{"compound": "Zr8Co2Pt", "space_group": "C2/m", "method": "r2SCAN", "nearest-neighbour Zr–Co distance [angstrom]": 2.38, "nearest-neighbour Zr–Pt distance [angstrom]": 2.79}
{"compound": "Ba2AuGaTe5", "space_group": "Cmc2_1", "method": "r2SCAN+rVV10", "nearest-neighbour Ga–Te distance [angstrom]": 2.61, "nearest-neighbour Au–Te distance [angstrom]": 2.84, "smallest tellurium–tellurium separation d_min [angstrom]": 2.94, "nearest-neighbour Ba–Te distance [angstrom]": 3.43}
{"compound": "ThMgAsN", "space_group": "R-3m", "method": "r2SCAN", "nearest-neighbour Th–N distance [angstrom]": 2.32, "nearest-neighbour Mg–As distance [angstrom]": 2.55}
{"compound": "TaPt2Zn2", "space_group": "Cmmm", "method": "r2SCAN", "smallest zinc–zinc separation d_min [angstrom]": 2.42, "nearest-neighbour Ta–Zn distance [angstrom]": 2.70, "nearest-neighbour Pt–Zn distance [angstrom]": 2.74}
{"compound": "Ba3Bi4", "space_group": "Cmcm", "method": "r2SCAN+rVV10", "smallest bismuth–bismuth separation d_min [angstrom]": 3.21, "nearest-neighbour Ba–Bi distance [angstrom]": 3.55}
{"compound": "YAgGa6", "space_group": "P4/mmm", "method": "r2SCAN", "smallest gallium–gallium separation d_min [angstrom]": 2.38, "nearest-neighbour Ag–Ga distance [angstrom]": 2.62, "nearest-neighbour Y–Ga distance [angstrom]": 3.31}
{"compound": "K3Ho2YO6", "space_group": "C2/m", "method": "r2SCAN", "nearest-neighbour Ho–O distance [angstrom]": 2.29, "nearest-neighbour Y–O distance [angstrom]": 2.30, "nearest-neighbour K–O distance [angstrom]": 2.77}
{"compound": "Sc2MgPd3", "space_group": "P-3m1", "method": "r2SCAN", "nearest-neighbour Mg–Pd distance [angstrom]": 2.77, "nearest-neighbour Sc–Pd distance [angstrom]": 2.77}
{"compound": "PdPt5As", "space_group": "P4/mmm", "method": "r2SCAN", "nearest-neighbour Pt–As distance [angstrom]": 2.52, "nearest-neighbour Pd–Pt distance [angstrom]": 2.77}
{"compound": "C14H16N2O6S2", "space_group": "P2_1/c", "method": "r2SCAN+rVV10", "nearest-neighbour H–N distance [angstrom]": 1.04, "nearest-neighbour C–H distance [angstrom]": 1.08, "nearest-neighbour C–O distance [angstrom]": 1.21, "smallest carbon–carbon separation d_min [angstrom]": 1.39, "nearest-neighbour O–S distance [angstrom]": 1.52}
{"compound": "Pd5AuBi2", "space_group": "Pmma", "method": "r2SCAN", "nearest-neighbour Pd–Au distance [angstrom]": 2.81, "nearest-neighbour Pd–Bi distance [angstrom]": 2.85, "smallest palladium–palladium separation d_min [angstrom]": 2.85}
{"compound": "ZrNiZn2", "space_group": "Cmcm", "method": "r2SCAN", "nearest-neighbour Ni–Zn distance [angstrom]": 2.43, "nearest-neighbour Zr–Ni distance [angstrom]": 2.58}